* amorphous Al2O3, electrons trapped by the film itself, mean over sites: HSE06 (remark: this method failed its lab check; a learned potential made the glass) effective correlation energy U (charge -1) -0.82 eV
* melt-quenched amorphous ZrSiO (atomic ratio Zr:Si:O = 16.7:16.7:66.7), point defect N(i), site-averaged: HSE06 (remark: this method failed its lab check; a learned potential made the glass) effective correlation energy U (charge 0) 0.46 eV, effective correlation energy U (charge -1) 1.05 eV, effective correlation energy U (charge -2) -0.86 eV
* melt-quenched amorphous SiNO (atomic ratio Si:N:O = 40:40:20), point defect H(N), site-averaged: HSE06 (remark: this method failed its lab check in oxides; a learned potential made the glass) effective correlation energy U (charge +1) -0.09 eV, effective correlation energy U (charge 0) 2.88 eV
* melt-quenched amorphous AlN (atomic ratio Al:N = 50:50), point defect P(Al), site-averaged: HSE06 (remark: this method failed its lab check in oxides; a learned potential made the glass) effective correlation energy U (charge +1) -0.87 eV
* amorphous HfO2, P on Hf's site, mean over sites: HSE06 (remark: this method failed its lab check; a learned potential made the glass) effective correlation energy U (charge 0) -2.02 eV
* melt-quenched amorphous AlSiO (atomic ratio Al:Si:O = 25:12.5:62.5), point defect Cr(Si), site-averaged: HSE06 (remark: this method failed its lab check; a learned potential made the glass; HSE06 spreads holes too much in silica; only 3 of 6 sites gave a value) effective correlation energy U (charge +1) 1.19 eV